DFT results

Q: What does PBEsol give for RuCo3Eu2Si4 [No. 21]?
A: The D_calc is 7.518 g/cm^3, the ⟨dNN⟩ is 2.421 Å, the lattice parameter along the a axis is 5.574 Å, the b lattice parameter is 9.869 Å, the length of lattice vector c is 5.574 Å and the mean separation ⟨d⟩ between ruthenium and its 4 closest neighbors is 2.325 Å.